| Formula | Method | Remark | log10 k_f(200 °C) in s⁻¹ | log10 k_f(300 °C) in s⁻¹ | log10 k_f(400 °C) in s⁻¹ | log10(k_rev/s⁻¹) at 300 °C, per site at unit coverages |
|---|---|---|---|---|---|---|
| breakdown of CHCHCCHCHCHC already adsorbed on rhodium (100) into CCHCHCHC* and C2H2* | harmonic transition-state theory on rev-vdW-DF2 | this method missed its lab check on barriers | 1.5 | 3.5 | 5.0 | 0.7 |